Compound & Symmetry & System & Functional & Remark & d(Ta–C) of the most stretched bond at tensile strain ε = 25% [Å] & d(Ta–C) of the most stretched bond at tensile strain ε = 27.5% [Å] & d(Ta–C) of the most stretched bond at tensile strain ε = 30% [Å] & d(Ta–C) of the most stretched bond at tensile strain ε = 32.5% [Å] & d(Ta–C) of the most stretched bond at tensile strain ε = 35% [Å] & d(Ta–C) of the most stretched bond at tensile strain ε = 37.5% [Å] \\
\hline
TaC & Fm-3m & in tension along [110], other stresses relaxed & r2SCAN & past the first instability in r2SCAN & 2.462 & 2.489 & 2.517 & 2.547 & 2.577 & 2.607 \\